[PBE+D3(BJ)] Mo3ReS8 (space group Pm, No. 6), two-dimensional crystal, 2 layers: density of states within about 0.2 eV of the Fermi level = 0.447 states/eV per atom
[r²SCAN] RuCuAl4 (space group P4/mmm), (101) surface, 10.0 Å film (remark: doubtful): density of states within about 0.2 eV of the Fermi level = 0.453 states/eV per atom
[GGA-PBEsol] InGaBi2, (001) thin film, about 15 Å thick, with As for the outermost Bi: density of states within about 0.2 eV of the Fermi level = 0.381 states/eV per atom
[GGA-PBE] Li2MnCoAs2 (space group P-4m2, No. 115), (001) surface, 12.5 Å film (remark: doubtful): density of states within about 0.2 eV of the Fermi level = 0.546 states/eV per atom, spin polarisation near the Fermi level = -19.15 %, largest spin moment on one atom = 2.272 μB
[PW91] PtCu (space group P-6m2, No. 187), (11-20) surface, 6.8 Å film: density of states within about 0.2 eV of the Fermi level = 0.638 states/eV per atom
[LDA] ZnGePAs (space group R3m, No. 160), (11-20) surface, 5.9 Å film: density of states within about 0.2 eV of the Fermi level = 0.300 states/eV per atom
[MS2] AuGaSTe (space group R3m, No. 160): density of states within about 0.2 eV of the Fermi level = 0.113 states/eV per atom
[RPBE] PdNiSi2 (space group Pmn2_1, No. 31): density of states within about 0.2 eV of the Fermi level = 0.291 states/eV per atom
[GGA-PBEsol] Mn2PAs (space group Pmc2_1, No. 26), (010) surface, 11.8 Å film: density of states within about 0.2 eV of the Fermi level = 0.613 states/eV per atom, spin polarisation near the Fermi level = -6.11 %, largest spin moment on one atom = 2.792 μB
[AM05] FeB-type TiSi, (001) surface, 7.5 Å film: density of states within about 0.2 eV of the Fermi level = 1.053 states/eV per atom
[LDA] body-centered cubic Mo: density of states within about 0.2 eV of the Fermi level = 0.642 states/eV per atom, mean Fermi velocity = 7.763 10⁵ m/s
[GGA-PBE] HfTiSi2 (space group P2_1/m, No. 11), (010) surface, 3.7 Å film: density of states within about 0.2 eV of the Fermi level = 0.681 states/eV per atom
[GGA-PBE] C40 NbSi2 (space group P6_422, No. 181), (0001) surface, 6.6 Å film: density of states within about 0.2 eV of the Fermi level = 0.896 states/eV per atom
[r²SCAN] YMnAl, (100) thin film, about 10 Å thick (on the ordered crystal's own axes), with Pb for the outermost Al: density of states within about 0.2 eV of the Fermi level = 0.803 states/eV per atom, spin polarisation near the Fermi level = -5.99 %, largest spin moment on one atom = 3.616 μB
[r²SCAN] Ti2CN (space group C2/m, No. 12), (010) surface, 4.5 Å film: density of states within about 0.2 eV of the Fermi level = 0.362 states/eV per atom
[GGA-PBE] Pd2InSb (space group Pmn2_1, No. 31), (100) surface, 5.9 Å film: density of states within about 0.2 eV of the Fermi level = 0.556 states/eV per atom
[GGA-PBE] ZrTiC2 (space group P4/mmm, No. 123), (110) surface, 9.1 Å film: density of states within about 0.2 eV of the Fermi level = 0.172 states/eV per atom
[GGA-PBEsol] TiIrSi2 (space group Pmc2_1, No. 26), (110) surface, 8.9 Å film: density of states within about 0.2 eV of the Fermi level = 0.460 states/eV per atom
[LDA] Ni3TeP3Cl3 (space group R3, No. 146), two-dimensional crystal, 2 layers: density of states within about 0.2 eV of the Fermi level = 0.610 states/eV per atom
[GGA-PBE] TaRuCoAl (space group P4mm): density of states within about 0.2 eV of the Fermi level = 0.565 states/eV per atom, mean Fermi velocity = 2.820 10⁵ m/s
[r²SCAN] hcp Re (space group P63/mmc), (11-20) surface, 6.9 Å film: density of states within about 0.2 eV of the Fermi level = 0.854 states/eV per atom
[GGA-PBEsol] CrFe2Al (space group Fm-3m), (110) surface, 7.9 Å film (remark: doubtful): density of states within about 0.2 eV of the Fermi level = 0.929 states/eV per atom, spin polarisation near the Fermi level = -43.08 %, largest spin moment on one atom = 1.650 μB
[GGA-PBE] CrMoCN (space group P3m1, No. 156), (11-20) surface, 7.0 Å film (remark: doubtful): density of states within about 0.2 eV of the Fermi level = 0.560 states/eV per atom
[rVV10] ZrTiN2 (space group P4/mmm, No. 123): density of states within about 0.2 eV of the Fermi level = 0.443 states/eV per atom, mean Fermi velocity = 6.861 10⁵ m/s